Compound	Symmetry	Case	Method	Remark	Magnetization M [Bohr magnetons per atom]
Cu$_2$FePt (110) surface	P4mm, #99	film thickness 9.5 Å	r2SCAN meta-GGA	-	0.85
Cu$_4$MnPd$_4$ (100) surface	I4/mmm, #139	film thickness 7.9 Å	HISS	-	0.55
copper(II) tantalate (100) surface	P-1, #2	film thickness 3.6 Å	HSEsol	not the ground state	0.11
FePd$_4$Pt$_4$ (110) surface	I4/mmm, #139	film thickness 11.6 Å	HSE06 hybrid DFT	-	0.78
Fe2Pd7	Fmmm	(001) surface, 11.6 Å film	optPBE-vdW	-	0.98
AgCo$_2$Cu	R3m, #160	-	r2SCAN meta-GGA	-	0.92
FeScSi (100) surface	P4/nmm, #129	film thickness 11.7 Å	DFT (PBEsol)	-	0.16
caesium silver iron chloride (110) surface	Fm-3m, #225	film thickness 14.3 Å	DFT (PBEsol)	not the ground state	0.49
Al$_2$Cu$_2$FeIn$_2$	F222, #22	-	vdW-DF-cx	-	0.19
Al$_3$Co$_4$Ta (100) surface	I4/mmm, #139	film thickness 10.2 Å	DFT (PBEsol)	-	0.00
WCoRh	Imm2	-	DFT (PBEsol)	-	0.20
BaPtMnGa	Cm	-	DFT (PBEsol)	-	0.80
Ta5Fe	P4/mmm	-	r²SCAN+rVV10	-	0.09
Ca$_3$Co$_4$Ga$_2$ (001) surface	C2/m, #12	film thickness 7.7 Å	DFT (PBEsol)	-	0.38
Bi$_3$Mn$_2$	-	(0001)-oriented slab, thickness ≈ 9 Å, Re substituted for the outermost Mn	DFT (PBEsol)	doubtful: the pseudopotential, basis or grid may have caused an error	0.53
CoTeBr	Pmmn	-	r2SCAN meta-GGA	-	0.04
Fe2Rh6B	Fm-3m	(111) surface, 4.5 Å film	DFT (PBEsol)	-	0.98
LuMn2Ge2	I4/mmm	(100) surface, 7.7 Å film	r2SCAN meta-GGA	-	1.44
Co$_8$FeNi$_3$	P-31m, #162	-	optB88-vdW	-	1.44
Ni$_2$SnU$_2$ (100) surface	P4/mbm, #127	film thickness 10.0 Å	DFT-LDA	-	0.34
Ba2Cu2CoO2Se2	I4/mmm	-	HSE06 hybrid DFT	-	0.33
Al$_4$Co$_2$IrRh	P4/mmm, #123	-	BEEF-vdW	-	0.05
BiF$_6$Mo	R-3, #148	-	r2SCAN meta-GGA	-	0.38
Ag$_2$Au$_8$Cr	P-1, #2	-	rMS-RPBEl	not the ground state	0.37
pyroxene CoGe$_2$O$_6$Sr (001) surface	-	film thickness 5.3 Å	DFT (PBEsol)	-	0.30
CGa$_2$Ti$_6$	Fm-3m, #225	-	mBEEF	-	0.36
Co$_4$GeMn$_8$Si$_3$	P-43m, #215	-	DFT (PBEsol)	-	0.75
Cu$_2$GaMn (110) surface	Fm-3m, #225	film thickness 6.2 Å	HSE06 hybrid DFT	-	1.08
CrSe$_6$Ta$_2$	C2/m, #12	2D form, 2-layer	rVV10	-	0.27
Hf$_2$Te$_6$V	C2/m, #12	-	HSE06+D3(BJ)	-	0.20
CoRh	-	(110)-oriented slab, roughly 9 Å in thickness, a {100} face of the cubic parent, outermost cobalt substituted with niobium	HSE06 hybrid DFT	-	0.76
O$_3$VZn (100) surface	Pnma, #62	film thickness 7.7 Å	r2SCAN meta-GGA	-	0.20